First-principles data

According to SOGGA, orthorhombic Rb2SiSb2 in Ibam (-0.5% biaxial strain in the (010) plane) has a ΔE vs. the undeformed cell of 0.290 meV per atom and a mean in-plane normal stress in the tension-positive convention of -0.229 GPa.

At the PET-OMat-S (machine-learned potential) level, trigonal Hf9Ta2NbO3 in P-3m1 (-0.75% uniaxial strain along [0001]) shows a ΔE vs. the undeformed cell of 0.740 meV per atom and a stress along the uniaxial loading direction (positive for tension) of -1.739 GPa.

At the Stillinger-Weber (force field) level, monoclinic Zn6SSe2Te3 in Pm (-1.5% biaxial strain in the (001) plane) shows a ΔE vs. the undeformed cell of 5.139 meV per atom and a mean in-plane normal stress in the tension-positive convention of -2.278 GPa.

At the PBEsol level, Sr4ZnCdSi4O2S12 in P-4 (+1% uniaxial strain along [100]) shows a ΔE vs. the undeformed cell of 0.428 meV per atom and a stress along the uniaxial loading direction (positive for tension) of 0.617 GPa.